## SiO₂ (amorphous), reaction Si-O + HCl → Si-Cl + H-O of one molecule with one Si-O bond, single typical site: bond length 1.62 Å, Si under attack with 4 O neighbors, departing O with 2 Si neighbors and a bond angle of 142°
r2SCAN on r2SCAN+rVV10 geometries results
remark: the same calculation in r2SCAN+rVV10 missed its lab check on reaction energies; a learned potential made the glass
reaction energy relative to the gas-phase molecule and the pristine glass (negative = exothermic): 1.49 eV

## a-InGaO (In:Ga = 3:1), O atom (bonded to 3 In; 2.55 Å from the defect) at interstitial H (charge -1; as a hydroxyl; nearest metals In at 2.4 Å, In at 2.5 Å, In at 2.6 Å, Ga at 2.9 Å and In at 2.9 Å)
HSE06 on r2SCAN geometries results
remark: such values missed their lab check; a learned potential made the glass; it may ionize in a larger cell; metals trap two of the electrons, and in HSE06 such forms are almost never as stable as charge +1
¹⁷O quadrupolar coupling constant C_Q: 5.62 MHz

## amorphous oxide with a metal composition of In:Ga:Zn = 2:2:1, O atom (bonded to 1 In and 2 Ga; 3.50 Å from the defect) at interstitial H (charge -1; as H on metal; nearest metals Ga at 1.7 Å, Zn at 1.7 Å, In at 3.0 Å, Ga at 3.0 Å and In at 3.2 Å)
LAK on r2SCAN geometries results
remark: such values missed their lab check; a learned potential made the glass; usually not the lowest form at this charge; includes a lasting rearrangement of the glass; the sign means little, as η is near 1
¹⁷O quadrupolar coupling constant C_Q: 3.93 MHz

## Ag at the Σ7 (321)[-111] symmetric tilt grain boundary in bcc Mo, substituting on the most open Mo site, one solute atom per 0.93 nm²
r²SCAN results
remark: this method missed its lab check
solute binding energy relative to a substitutional site in bulk Mo, negative if bound: -0.82 eV

## COOH adsorbed on the (111) facet of CoSi₂ with Si as the terminating layer
rev-vdW-DF2 results
sum of net atomic Bader charges over the adsorbate: -0.69 e
adsorption-induced work function shift Δφ for a surface area of 1.12 nm² per adsorbate: -0.05 eV
highest unscaled harmonic adsorbate frequency ω_max: 3562 cm-1

## amorphous In-Zn oxide (In:Zn = 1:3), In atom (neighbours O at 2.07, 2.11, 2.11, 2.14 and 2.44 Å; nearest metal Zn at 2.93 Å; 4.7 Å from the defect) at an O vacancy (charge +1; the missing O was bonded to 2 In and 1 Zn; nearest metals Zn at 1.8 Å, In at 2.2 Å, In at 2.3 Å, Zn at 3.2 Å and Zn at 3.3 Å)
LAK on r2SCAN geometries results
remark: not checked against measurements; a learned potential made the glass; it may ionize in a larger cell; the isotropic part lacks core polarization; this form is never the stable one in HSE06
¹¹⁵In isotropic hyperfine coupling constant: 173 MHz
weakest principal hyperfine coupling to the indium-115 nucleus: 169 MHz
principal value of A(¹¹⁵In) with the second-largest magnitude: 169 MHz
¹¹⁵In hyperfine coupling tensor principal component (largest in magnitude): 181 MHz

## AlN(10-10), with one NH2 on each top Al and one H on each top N, band of the N-H stretch of weakly hydrogen-bonded NH bonded to three Al (2 modes per cell) at the reacting site before the step N-H* + HfCl4 → N-HfCl3* + HCl, 0.9 nm² cell
rev-vdW-DF2 results
remark: not checked against measurements
per-cell infrared absorption intensity for light polarized normal to the surface: 36 km/mol

## a free-standing (001) film of 3 cation layers cut from anatase (I41/amd) TiO2, bare
LDA on r2SCAN+rVV10 geometries results
remark: not checked against measurements; these methods wrongly put other TiO2 phases below rutile
relative energy with respect to the bulk rutile phase (P42/mnm): 752.3 meV per cation
E_bulk(parent crystal) − E_bulk(rutile, P42/mnm): -35.8 meV per cation

## the aqueous cleavage of the Y-O bond of Y(OH)2(H2O)-OY(OH)2(H2O) (a cluster model of Y2O3) by HF with H3O⁺, 3 further explicit waters, etchant at 1 mol/L, its parts already together, an alternative to the lowest path found, a path on which the metal first binds the new group
LC-ωPBE-D3(BJ)/SMD//B3LYP-D4 results
remark: this method missed its lab check; the metal has fewer neighbors than in many solids, so may react far more easily than its film; the metal may hold too few waters; ωB97M-V's barriers on metals are below measured ones; forms with a further bridge, which can be much lower, were left out
largest free energy barrier at 25 °C measured from the reactants or any preceding minimum: 37.4 kJ/mol

## amorphous In-Ga-Zn oxide (In:Ga:Zn = 2:1:3), O atom (bonded to 2 In and 1 Ga; 2.71 Å from the defect) at an O vacancy (charge 0; the missing O was bonded to 2 In and 2 Zn; nearest metals Zn at 1.6 Å, In at 1.7 Å, In at 2.4 Å, Zn at 2.4 Å and Zn at 3.7 Å)
r²SCAN results
remark: such values missed their lab check; a learned potential made the glass
¹⁷O quadrupolar coupling constant C_Q: 3.68 MHz
asymmetry parameter η of the electric field gradient tensor: 0.33

## the Cu vacancy on fcc Cu(210), ideal cut
PBEsol results
remark: the same calculation in r2SCAN missed its lab check on pure metals' adatoms; this ideal face wouldn't be stable in equilibrium
migration barrier along [001]: 0.66 eV
migration energy barrier transverse to [001]: 0.76 eV

## m-hafnium(IV) oxide, substitutional Ta on the Hf site (Ta_Hf), spin-polarized, total moment 1 μB at charge state 0 and 2 μB at charge state -1
HSE06 results
remark: such barriers missed their lab check, and real ones can be far lower
classical electron trapping barrier from configuration-coordinate potential energy curves, defect charge 0 before capture: 0.02 eV
Marcus electron-capture barrier, q = 0: 0.02 eV

## ZrO₂:Sc (Pca2₁, 6.25% cation-site substitution, 1.56% of O sites vacant for charge balance), epitaxial constraint: polar phase (001), biaxial strain +1%, orientation of lowest energy for this phase, 1 SQS, Zr₃₀Sc₂O₆₃
r²SCAN results
remark: not checked against measurements
computed VBM–CBM gap (counting any defect levels): 3.9 eV

## clean TiN(100), reaction [CH3O]* + Ru(PhEt)(Et-chd) → [CH3O]Ru(PhEt)* + Et-chd (Ru(PhEt)(Et-chd) = (1-ethyl-1,4-cyclohexadiene)(ethylbenzene)ruthenium) at a full inhibitor layer of trimethoxy(propyl)silane (bound by Si(nPr)(OMe)3 → SiC5H13O2* + CH3O*; 1.7 per nm²), A = 1.78 nm², P = 10 Pa
transition-state theory on optB88-vdW//r2SCAN+rVV10 results
remark: not checked against measurements; a spectator ligand has slipped on or left its metal; the separated products may be too high; with estimated vibrations
Arrhenius activation energy for desorption of the gaseous product at 250 °C: 0.96 eV
log10 of the desorption rate constant of the gaseous product in s⁻¹ at 250 °C: 5.2

## Si(111) whose top-layer Si atoms each carry one Cl, etch step (*Si)3SiCl + Cl2(g) → (*Si)2SiCl2 + *SiCl (Cl2 breaking the Si-Si back bond), 1.15 nm^2 surface supercell
HSE06-D3(BJ)//r2SCAN+rVV10 results
remark: not checked against measurements; an adsorbed atom ends beneath the surface
energy of reaction at the most stable site found, referenced to the separated reactants: 0.42 eV

## displacement of 2 H₂O from aqueous [In(H₂O)₆]³⁺ by one C₃H₂O₄²⁻ ion to form [In(C₃H₂O₄)(H₂O)₄]⁺, ligand, in any protonation state: malonate
ωB97M-V/C-PCM//B3LYP-D4 with no outer waters results
remark: the same calculation in ωB97M-V/SMD missed its lab check
lg K for complex formation at 25 °C: 33.4

## Ru2Al3 (I4/mmm), off-center C on Al's site, the 2a Al site
RPBE + defect scattering theory results
remark: not checked against measurements
orientationally averaged specific residual resistivity (dilute limit): 33.3 μΩ cm per at.%

## F atom loss from gaseous NbF₃ to form NbF₂
CCSD(T)//ωB97X-D3(BJ) results
remark: not checked against measurements; a ground state's spin is unsure
dissociation energy at 0 K: 5.66 eV

## dissociation of adsorbed cyclo[CH₂CH₂CH₂CH₂CH₂] into cyclo[CH₂CH₂CH₂CH₂CH]* and H* on Ru(0001)
optB88-vdW//rev-vdW-DF2 results
remark: not checked against measurements
reaction energy E_rxn, non-interacting separate adsorbates: 0.04 eV

## h-BN (monolayer, free-standing), defect: OH_N
HSE06 results
remark: a lower bound, as the guest's own compounds aren't counted; not checked against measurements
formation energy in the neutral charge state in the B-rich limit, with O and H referenced to gas-phase O₂ and H₂, respectively: -3.21 eV
formation energy in the neutral charge state in the N-rich limit, with O and H referenced to gas-phase O₂ and H₂, respectively: -0.54 eV

## gas-phase reaction Zn(OMe)2 + H2O → Zn(OH)(OMe) + MeOH
transition-state theory on r2SCAN-D4//PBE0-D3(BJ) results
remark: not checked against measurements; the saddle lies below the separated products; the reactants first form a complex; the barrier from the reactants' complex may be much higher
log10 k_eff (s⁻¹) per molecule at 100 Pa co-reactant pressure and 200 °C: 5.7
log10 k_eff (s⁻¹) per molecule at 100 Pa co-reactant pressure and 300 °C: 5.1
log10 k_eff (s⁻¹) per molecule at 100 Pa co-reactant pressure and 400 °C: 4.8

## adsorbed CF₂O on Co(0001)
r2SCAN+rVV10//rev-vdW-DF2 results
remark: the same calculation in rev-vdW-DF2 missed its lab check
binding energy to the surface (negative if bound): -0.60 eV
E_f (vs. H₂O(g), CH₄(g), HF(g), H₂(g)): 2.40 eV

## a-In₂O₃, In atom (with a share of the trapped electrons; neighbours O at 2.08, 2.17, 2.22 and 2.25 Å; nearest metal In at 3.04 Å; 1.56 Å from the defect) at an O vacancy (charge 0; the missing O was bonded to 4 In; nearest metals In at 1.6 Å, In at 1.8 Å, In at 2.4 Å, In at 2.5 Å and In at 3.7 Å)
HSE06 ΔSCF on r2SCAN geometries results
remark: not checked against measurements; a learned potential made the glass
XPS chemical shift ΔE_b of the In 3d level relative to its mean in the defect-free film: -0.45 eV

## an O vacancy in amorphous In-Ga-Zn oxide (In:Ga:Zn = 3:1:2), mean over sites
r²SCAN results
remark: a learned potential made the glass; probably too shallow; leaves out levels buried in the valence band, so may be too shallow; some of its traps are shallow in r2SCAN, and may ionise in a larger cell
filled KS defect level referenced to the conduction-band minimum, charge 0: -0.46 eV

## the aqueous cleavage of the Ga-O bond of Ga(OH)2(H2O)-OGa(OH)2(H2O) (a cluster model of Ga2O3) by H2PO4⁻, 3 further explicit waters, etchant at 1 mol/L, a path on which the metal first binds the new group
ωB97M-V/SMD//B3LYP-D4 results
remark: this method missed its lab check; the change with temperature is unreliable; the metal has fewer neighbors than in many solids, so may react far more easily than its film; the metal may hold too few waters; ωB97M-V's barriers on metals are below measured ones; forms with a further bridge, which can be much lower, were left out
largest free energy barrier at 80 °C measured from the reactants or any preceding minimum: 22.9 kJ/mol
decadic logarithm of the Eyring–Polanyi rate per bond in s⁻¹ at 80 °C with etchant at 1 mol dm⁻³: 9.5
largest free energy barrier at 160 °C measured from the reactants or any preceding minimum: 35.6 kJ/mol
decadic logarithm of the Eyring–Polanyi rate per bond in s⁻¹ at 160 °C with etchant at 1 mol dm⁻³: 8.7

## AlNTi₂ (#194)
PBEsol + Boltzmann transport results
remark: the same calculation in r2SCAN missed its lab check
phonon-limited electron mean free path at 295 K along the a axis, calculated as ρλ divided by the phonon-limited resistivity: 8.91 nm
λ_c at 295 K, electron mean free path from (ρλ)_c/ρ_ph,c: 6.39 nm
a-axis electron mean free path at 295 K (current-weighted average): 9.64 nm
current-weighted electron mean free path along the c axis at 295 K: 7.36 nm

## bare (001) surface of C54-TiSi₂, O atom (bonded to O, and to Si of the surface) of intact adsorbed O2, 0.64 nm⁻² coverage
r2SCAN+rVV10 results
remark: the thin slab distorts; the surface is metastable, as it has a lower form; at best metastable, as a reacted form is lower
bond distance R(O–O): 1.45 Å
O–Si bond length to the surface: 1.73 Å
perpendicular height above the outermost heavy atom of the adsorbate-free substrate: 1.7 Å

## a 3-atom Ni cluster on a free monolayer of MoS2, with one top S in 16 missing, lowest form found, unreacted with the surface
r2SCAN+rVV10 results
remark: this method missed its lab check; each separated part has a vacancy of its own
E_b/n relative to isolated adatoms (positive = attractive): -0.37 eV
E_detach (one atom to an isolated adatom): -0.05 eV

## amorphous oxide with a metal composition of In:Ga:Zn = 4:2:3, Ga atom (bonded to 4 O and 1 H; to 4 O without the defect; 1.76 Å from the defect) at an O vacancy holding one H (charge -1; as H on metal; the missing O was bonded to 1 In, 1 Ga and 2 Zn; nearest metals Zn at 1.6 Å, In at 2.0 Å, In at 2.2 Å, Zn at 2.3 Å and Ga at 3.0 Å)
HSE06 on r2SCAN geometries results
remark: such values missed their lab check; a learned potential made the glass; it may ionize in a larger cell; metals trap two of the electrons, and in HSE06 such forms are almost never as stable as charge +1
NQCC C_Q for Ga-71: 10.0 MHz

## gaseous SiClBr2, name: dibromochlorosilyl radical
ωB97M-V//ωB97X-D3(BJ) results
contribution of bromine 4p atomic orbitals to the molecular orbital holding the excess electron in the relaxed anion: 31 %
contribution of silicon 3s atomic orbitals to the molecular orbital holding the excess electron in the relaxed anion: 29 %
contribution of silicon 3p atomic orbitals to the molecular orbital holding the excess electron in the relaxed anion: 26 %
contribution of chlorine 3p atomic orbitals to the molecular orbital holding the excess electron in the relaxed anion: 10 %
root-mean-square orbital radius r_rms of the excess electron (relaxed anion): 2.1 Å

## unsupported 2-cation-layer ZrO₂ (111) slab cleaved from the cubic Fm-3m phase, uncovered surfaces, symmetry kept fixed
LDA on r2SCAN+rVV10 geometries results
remark: not checked against measurements; keeps its phase only while its symmetry is held
surface energy γ (mean of both faces): 1.2 J/m²
energy with respect to the bulk monoclinic (P21/c) phase: 953.2 meV per cation
magnitude of the vacuum-level step across the film: 0.00 eV

## atomic N adsorbed on Al-terminated θ-CuAl2(001)
r2SCAN+rVV10//rev-vdW-DF2 results
remark: the same calculation in rev-vdW-DF2 missed its lab check
formation energy relative to NH₃(g) and H₂(g): -0.62 eV